First-principles data

WNbTe4 (space group No. 187) by DFT-r2SCAN -> electronic density of states near the Fermi level (within about 0.2 eV) 0.510 states/eV per atom
hcp Zn (space group P63/mmc), +2% uniaxial strain along [0001], other dimensions held by PBE+D3(BJ) -> electronic density of states near the Fermi level (within about 0.2 eV) 0.188 states/eV per atom, applied uniaxial stress (σ > 0 for tension) 2.973 GPa